First-principles data

La₁₅YIn₄ [P4/mmm] / r2SCAN / E_form: -0.30 eV per atom
Ba₂BiMnS₅ [Cmc2₁] / r2SCAN+rVV10 / E_form: -1.48 eV per atom
Ca2AgSn [Fm-3m] / r2SCAN / E_form: -0.57 eV per atom
Zr₂Ta₂C₃ [C2/m] / r2SCAN / E_form: -0.87 eV per atom
Rb₃Ag₂SrF₉ [C2/m] / r2SCAN / E_form: -2.56 eV per atom
ZrPtGe [Pnma] / r2SCAN / E_form: -1.06 eV per atom
Pd₅GaBi [P4/mmm] / r2SCAN / E_form: -0.38 eV per atom
VMnRu₂ [P4/mmm] / r2SCAN / E_form: -0.29 eV per atom
ZrIrAl₅ [P4/mmm] / r2SCAN / E_form: -0.69 eV per atom
Ni3Pt2 [Pm] / r2SCAN / E_form: -0.08 eV per atom
Na5PuO4 [C2/m] / r2SCAN / E_form: -1.95 eV per atom
Au₄GeP₁₀ [R3m] / r2SCAN / E_form: -0.09 eV per atom